First-principles data

Ni2InSb [Pmn21], (100) surface, 3.8 Å film; PBE; mean distance to the nearest neighbour 2.440 Å; distance between the film's outermost nuclei 3.296 Å; shortest distance between two atoms 2.360 Å
Ga<sub>6</sub>Te<sub>4</sub>SeS, 2D sheet; PBEsol; mean distance to the nearest neighbour 2.484 Å; height between the outermost atoms 5.512 Å; lattice constant a 3.944 Å; lattice constant b 22.86 Å; mean distance from Se to its 3 nearest neighbours 2.498 Å; mean distance from S to its 3 nearest neighbours 2.388 Å